First-principles data

Crystal  System  Functional  Remark  Result
amorphous In-Ga-Zn-O (In:Ga:Zn = 3:1:1)  In atom (bonded to 5 O; 3.48 Å from the defect) at an O vacancy holding two H (charge 0; as two H on metals; the missing O was bonded to 1 In and 3 Zn; nearest metals Zn at 1.9 Å, Zn at 2.1 Å, In at 2.1 Å, Zn at 2.8 Å and Zn at 3.3 Å)  DFT-r2SCAN  such values missed their lab check, which had only other elements; a learned potential made the glass  QCC C_Q for In-115 217 MHz; quadrupole asymmetry parameter η 0.38
amorphous In-Ga-Zn oxide (In:Ga:Zn = 1:1:2)  In atom (bonded to 5 O; 1.83 Å from the defect) at an O vacancy (charge 0; the missing O was bonded to 1 In, 1 Ga and 2 Zn; nearest metals Ga at 1.7 Å, Zn at 1.7 Å, In at 1.8 Å, Zn at 2.3 Å and In at 3.4 Å)  HSE06 on r2SCAN geometries  such values missed their lab check, which had only other elements; a learned potential made the glass; the sign means little, as η is near 1  QCC C_Q for In-115 207 MHz
amorphous phase of InGaZnO4 (270 K/ps quench)  In atom (bonded to 5 O; 3.43 Å from the defect) at an O vacancy holding two H (charge +2; as one H on metal and a hydroxyl; the missing O was bonded to 2 In and 2 Zn; nearest metals Zn at 1.7 Å, Zn at 1.9 Å, In at 2.9 Å, In at 3.4 Å and Ga at 3.5 Å)  DFT-r2SCAN  such values missed their lab check, which had only other elements; a learned potential made the glass; includes a lasting rearrangement of the glass; the sign means little, as η is near 1  QCC C_Q for In-115 -226 MHz; quadrupole asymmetry parameter η 0.90
amorphous In-Ga-Zn-O (In:Ga:Zn = 2:1:1)  In atom (bonded to 5 O; 3.77 Å from the defect) at an O vacancy (charge 0; the missing O was bonded to 1 In, 1 Ga and 1 Zn; nearest metals Ga at 1.4 Å, In at 1.8 Å, Zn at 2.0 Å, In at 3.6 Å and In at 3.8 Å)  HSE06 on r2SCAN geometries  such values missed their lab check, which had only other elements; a learned potential made the glass  QCC C_Q for In-115 -217 MHz
a-InZnO (In:Zn = 1:1)  In atom (bonded to 6 O at 2.10 to 2.31 Å), defect-free, quenched sample 4  r2SCAN with semicore states  such values missed their lab check, which had only other elements; a learned potential made the glass  QCC C_Q for In-115 273 MHz
amorphous In-Ga-Zn-O (In:Ga:Zn = 2:2:1)  In atom (bonded to 5 O at 2.04 to 2.28 Å), defect-free, quenched sample 2  DFT-r2SCAN  such values missed their lab check, which had only other elements; a learned potential made the glass  QCC C_Q for In-115 -162 MHz; quadrupole asymmetry parameter η 0.73
a-InGaO (In:Ga = 3:1)  In atom (bonded to 6 O at 2.07 to 2.27 Å), defect-free, quenched sample 4  HSE06 on r2SCAN geometries  such values missed their lab check, which had only other elements; a learned potential made the glass  QCC C_Q for In-115 -227 MHz
a-InGaO (In:Ga = 1:2)  In atom (bonded to 5 O; 3.15 Å from the defect) at interstitial H (charge -1; as a hydroxyl; nearest metals Ga at 2.3 Å, Ga at 2.6 Å, Ga at 2.7 Å, In at 2.8 Å and Ga at 3.1 Å)  DFT-r2SCAN  such values missed their lab check, which had only other elements; a learned potential made the glass; metals trap two of the electrons, and in HSE06 such forms are almost never as stable as charge +1; includes a lasting rearrangement of the glass; the sign means little, as η is near 1  QCC C_Q for In-115 -173 MHz; quadrupole asymmetry parameter η 0.99